When La3In2Al (P-3m1) is calculated with MACE-MPA-0 (machine-learned potential), the elastic stiffness coefficient c44 is 14.76 GPa, the isotropic Poisson ratio (VRH) is 0.336, the polycrystalline longitudinal sound velocity is 3.370 km/s, the speed of sound (shear waves, polycrystal) is 1.673 km/s and the θ_D^el is 180.3 K.